Relaxed structures from a DFT study of an ordered alloy with Mg on 1 of 8 In sites in InP (F-43m); neutral In7MgP8 cell of symmetry F-43m, in shear on (111) along [11-2]

They can include metastable forms, forms that only their symmetry keeps from distorting, and reference structures, such as a clean host or a free molecule. Many lattices were held, and may come from another functional.

The crystal with its guest (In7MgP8), relaxed in RPBE with its shear strain held at 28% and its other strains free:
{"group": "Cm", "cell": {"a": 13.707, "b": 8.89, "c": 9.464, "beta": 133.31}, "sites": [["In", "2a", 0.0004, 0.5, 0.5002], ["In", "2a", 0.0005, 0.5, 0.0002], ["In", "2a", 0.4964, 0.5, 0.4961], ["In", "4b", 0.2469, 0.2528, 0.4896], ["In", "4b", 0.247, 0.2528, 0.0035], ["Mg", "2a", 0.4873, 0.5, 0.9866], ["P", "2a", 0.3775, 0, 0.626], ["P", "2a", 0.3777, 0, 0.1301], ["P", "2a", 0.3834, 0.5, 0.6304], ["P", "2a", 0.3837, 0.5, 0.137], ["P", "4b", 0.1183, 0.2459, 0.1187], ["P", "4b", 0.1345, 0.2501, 0.6348]]}

The crystal with its guest (In7MgP8), relaxed in RPBE with its shear strain held at 31.5% and its other strains free:
{"group": "Cm", "cell": {"a": 13.651, "b": 8.919, "c": 9.593, "beta": 134.54}, "sites": [["In", "2a", 0.0001, 0.5, 0.0002], ["In", "2a", 0.0007, 0.5, 0.5007], ["In", "2a", 0.4967, 0.5, 0.4964], ["In", "4b", 0.2461, 0.2524, 0.0037], ["In", "4b", 0.2462, 0.2524, 0.4885], ["Mg", "2a", 0.483, 0.5, 0.9827], ["P", "2a", 0.379, 0, 0.1316], ["P", "2a", 0.379, 0, 0.6268], ["P", "2a", 0.3843, 0.5, 0.1386], ["P", "2a", 0.3845, 0.5, 0.6301], ["P", "4b", 0.117, 0.2452, 0.1172], ["P", "4b", 0.137, 0.2502, 0.637]]}

The crystal with its guest (In7MgP8), relaxed in RPBE with its shear strain held at 35% and its other strains free:
{"group": "Cm", "cell": {"a": 13.567, "b": 8.932, "c": 9.492, "beta": 134.22}, "sites": [["In", "2a", 0.0001, 0.5, 0.5017], ["In", "2a", 0.0001, 0, 0.4981], ["In", "2a", 0.0002, 0.5, 0.0017], ["In", "4b", 0.2405, 0.2519, 0.9953], ["In", "4b", 0.2598, 0.2481, 0.5147], ["Mg", "2a", 0.0003, 0, 0.0248], ["P", "2a", 0.2437, 0.5, 0.8579], ["P", "2a", 0.2461, 0, 0.8651], ["P", "2a", 0.2536, 0.5, 0.3728], ["P", "2a", 0.2561, 0, 0.3708], ["P", "4b", 0.4998, 0.2505, 0.358], ["P", "4b", 0.4999, 0.256, 0.8855]]}

The crystal with its guest (In7MgP8), relaxed in RPBE with its shear strain held at 38.5% and its other strains free:
{"group": "Cm", "cell": {"a": 13.48, "b": 8.911, "c": 9.271, "beta": 132.97}, "sites": [["In", "2a", 0.0001, 0, 0.4951], ["In", "2a", 0.0004, 0.5, 0.0049], ["In", "2a", 0.0005, 0.5, 0.4971], ["In", "4b", 0.2369, 0.251, 0.9931], ["In", "4b", 0.264, 0.2488, 0.5205], ["Mg", "2a", 0.0006, 0, 0.0401], ["P", "2a", 0.2401, 0.5, 0.8529], ["P", "2a", 0.2433, 0, 0.8591], ["P", "2a", 0.2555, 0.5, 0.3721], ["P", "2a", 0.2595, 0, 0.3729], ["P", "4b", 0.4995, 0.2586, 0.8908], ["P", "4b", 0.4995, 0.2514, 0.3485]]}

The crystal with its guest (In7MgP8), relaxed in RPBE with its shear strain held at 42% and its other strains free:
{"group": "Cm", "cell": {"a": 13.432, "b": 8.818, "c": 9.08, "beta": 131.74}, "sites": [["In", "2a", 0.0003, 0.5, 0.4895], ["In", "2a", 0.0013, 0.5, 0.0085], ["In", "2a", 0.4995, 0.5, 0.4911], ["In", "4b", 0.2315, 0.2494, 0.9893], ["In", "4b", 0.2704, 0.2501, 0.53], ["Mg", "2a", 0.001, 0, 0.0676], ["P", "2a", 0.2345, 0.5, 0.844], ["P", "2a", 0.2393, 0, 0.8483], ["P", "2a", 0.2587, 0.5, 0.3713], ["P", "2a", 0.2647, 0, 0.3768], ["P", "4b", 0.4986, 0.2536, 0.3325], ["P", "4b", 0.4999, 0.264, 0.8997]]}

The crystal with its guest (In7MgP8), relaxed in RPBE with its shear strain held at 40.25% and its other strains free:
{"group": "Cm", "cell": {"a": 13.452, "b": 8.873, "c": 9.171, "beta": 132.36}, "sites": [["In", "2a", 0.0005, 0.5, 0.4936], ["In", "2a", 0.0007, 0.5, 0.0065], ["In", "2a", 0.5, 0.5, 0.493], ["In", "4b", 0.2343, 0.2502, 0.9913], ["In", "4b", 0.267, 0.2495, 0.5248], ["Mg", "2a", 0.0008, 0, 0.0526], ["P", "2a", 0.2374, 0.5, 0.849], ["P", "2a", 0.2415, 0, 0.8543], ["P", "2a", 0.2571, 0.5, 0.3716], ["P", "2a", 0.2621, 0, 0.375], ["P", "4b", 0.4993, 0.2522, 0.3412], ["P", "4b", 0.4995, 0.261, 0.8949]]}

The crystal with its guest (In7MgP8), relaxed in RPBE with its shear strain held at 36.84% and its other strains free:
{"group": "Cm", "cell": {"a": 13.515, "b": 8.928, "c": 9.372, "beta": 133.56}, "sites": [["In", "2a", 0.0001, 0.5, 0.0027], ["In", "2a", 0.0002, 0.5, 0.4993], ["In", "2a", 0.0004, 0, 0.497], ["In", "4b", 0.2387, 0.2516, 0.9941], ["In", "4b", 0.2618, 0.2488, 0.5174], ["Mg", "2a", 0.0007, 0, 0.0327], ["P", "2a", 0.2418, 0.5, 0.8554], ["P", "2a", 0.2448, 0, 0.8625], ["P", "2a", 0.2545, 0.5, 0.3717], ["P", "2a", 0.2579, 0, 0.3725], ["P", "4b", 0.4995, 0.2574, 0.8881], ["P", "4b", 0.4998, 0.2509, 0.3536]]}
